crystal & case & method & remark & result \\
\hline
As dangling bond backed by one each of As, Ga and In, with a SH group added, near the interface of Al2O3 on As-terminated In0.5Ga0.5As(001) & 0.9 Å deep in In0.5Ga0.5As, interface 1, top As-terminated In0.5Ga0.5As(001)/Al2O3 interface & r²SCAN & one site in one model; the site was built around H, so may be tight; a lower structure may be missing; the passivant also bonds to other atoms; not checked against measurements & binding energy (positive if bound) relative to a free SH radical, Fermi level at the VBM of In0.5Ga0.5As 2.18 eV; E_b relative to an isolated SH radical (positive if bound), E_F at midgap of In0.5Ga0.5As 2.08 eV; binding energy (bound if positive) w.r.t. the free SH radical, n-type limit with E_F at the CBM of In0.5Ga0.5As 1.98 eV \\
As dangling bond (backed by two Ga) with added SH near the interface of Al2O3 on As-terminated GaAs(001) & 0.7 Å deep in GaAs, interface 1, top As-terminated GaAs(001)/Al2O3 interface & HSE & one site in one model; the site was built around H, so may be tight; a lower structure may be missing; the passivant doesn't stay bonded at the defect; the defect moves or rebonds away from this site; not checked against measurements & SH-radical binding energy (bound if >0), q = 0 before and after binding 2.54 eV; binding energy (positive if bound) relative to a free SH radical, Fermi level at the VBM of GaAs 1.48 eV; E_b relative to an isolated SH radical (positive if bound), E_F at midgap of GaAs 2.11 eV; binding energy (bound if positive) w.r.t. the free SH radical, n-type limit with E_F at the CBM of GaAs 1.96 eV \\